Calculated properties

InAlP₂:C (P-4m2, [C] = 3.4×10²⁰ cm⁻³, 3.12% of In sites), ordered alloy, periodic array of neutral dopants, at the undoped r2SCAN lattice, site symmetry m by r²SCAN (remark: not checked against measurements; another form is close in energy, and other methods may prefer it) → mean nearest-neighbour distance of carbon 2.177 Å, shortest distance from C to an atom in its first coordination shell 1.878 Å, longest bond distance from C to its first coordination shell 3.056 Å, displacement of the C atom from its ideal lattice site 0.66 Å, mag. moment/dopant 1 Bohr magnetons, average nearest-neighbor distance of the replaced atom in the undoped crystal 2.538 Å